Calculated properties

When C₆H₁₀O₃ (#2) is calculated with r²SCAN+rVV10, the hole mass (at 8° from a) is 1.6 m_e, the hole mass (at 8° from the normal to the ac plane) is 3.9 m_e and the hole mass (at 5° from c) is 12 m_e.
We ran r2SCAN meta-GGA on Mg3CuAl3Ge2 (P-62m) and found that its energy of formation is -0.2 eV per atom.